DFT results

When Li3BiO4 (P2/c) is calculated with r2SCAN meta-GGA, the magnetic moment is 0.00 μB per atom. When AgInSiSe4 (I-4) is calculated with HSE06 hybrid DFT, the magnetic moment is 0.00 μB per atom. When InHf3N (Pm-3m) is calculated with r2SCAN meta-GGA, the magnetic moment is 0.00 μB per atom. We ran r²SCAN+U on BaFe12O19 (P63/mmc) and found that its magnetic moment is 0.62 μB per atom. As measured, BaFe12O19 (P63/mmc) has a saturation moment per atom of 0.625 μB (M-type hexagonal ferrite (magnetoplumbite), 0 K). When PdAs2 (Pa-3) is calculated with r²SCAN+rVV10, the magnetic moment is 0.00 μB per atom. When Al2Ga4O9 (P-1) is calculated with r2SCAN meta-GGA, the magnetic moment is 0.00 μB per atom. We ran r2SCAN meta-GGA on PtBaSi3 (I4mm) and found that its magnetic moment is 0.00 μB per atom. We ran r²SCAN+rVV10 on RbCdGeAs2 (P-1) and found that its magnetic moment is 0.00 μB per atom. We ran r2SCAN meta-GGA on Ga6Fe6Sc (Immm) and found that its magnetic moment is 1.00 μB per atom. We ran r2SCAN meta-GGA on ScNa3Br6 (P-31c) and found that its magnetic moment is 0.00 μB per atom. When Hf3Te2 (I4/mmm) is calculated with r²SCAN+D4, the magnetic moment is 0.00 μB per atom. We ran r²SCAN+U on W2FeYO8 (P-1) and found that its magnetic moment is 0.00 μB per atom. We ran r²SCAN+rVV10 on Cs2Te5 (Cmcm) and found that its magnetic moment is 0.00 μB per atom. When Sn2MgBaO6 (P4/mmm) is calculated with r2SCAN meta-GGA, the magnetic moment is 0.00 μB per atom. When Sc2Sr3O6 (R-3c) is calculated with r2SCAN meta-GGA, the magnetic moment is 0.00 μB per atom. We ran r²SCAN+U on Mn7P6O24 (P-1) (remark: the magnetic order is undecided) and found that its magnetic moment is 0.57 μB per atom. We ran r²SCAN+U on VCrO3 (R3c) (remark: the magnetic order is undecided) and found that its magnetic moment is 0.00 μB per atom. When Zn5Te4S (P3m1) is calculated with r²SCAN+rVV10, the magnetic moment is 0.00 μB per atom. When pyrochlore Hf2La2O7 is calculated with r2SCAN meta-GGA, the magnetic moment is 0.00 μB per atom. We ran r²SCAN+rVV10 on Cu(CO3)(OH) (P6_3/m) and found that its magnetic moment is 0.00 μB per atom. We ran r2SCAN meta-GGA on BaW2O9Se (P2_1) and found that its magnetic moment is 0.00 μB per atom. We ran HSE06+D3 on AuCsTe (Pmma) and found that its magnetic moment is 0.00 μB per atom. We ran r2SCAN meta-GGA on B20 RuGe (P213) and found that its magnetic moment is 0.00 μB per atom. When SnCu2Th (P6_3/mmc) is calculated with r2SCAN meta-GGA, the magnetic moment is 0.00 μB per atom. When Ru2Ge3 (P-4c2) is calculated with HSE06 hybrid DFT, the magnetic moment is 0.00 μB per atom. When AsTe (Fm-3m) is calculated with r²SCAN+rVV10, the magnetic moment is 0.00 μB per atom. We ran GGA-PBEsol on Sm3Co2Ge3 (Cmcm) (remark: 4f moments left out) and found that its magnetic moment is 0.00 μB per atom. We ran r2SCAN meta-GGA on Ni4Fe (P4/mmm) and found that its magnetic moment is 1.20 μB per atom. In the lab, Ni4Fe (fcc, Fm-3m) shows a saturation moment per atom of 1 μB (0 K). We ran r²SCAN+U on Na3CuCO7P (P2_1/m) and found that its magnetic moment is 0.00 μB per atom. We ran r2SCAN meta-GGA on In3Se2S2 (C2/m) and found that its magnetic moment is 0.00 μB per atom. We ran r²SCAN+U on CoSrF5 (P2_1/c) and found that its magnetic moment is 0.00 μB per atom. When Li11Mn12B12O36 (P1) is calculated with r²SCAN+U (remark: the magnetic order is undecided), the magnetic moment is 0.01 μB per atom.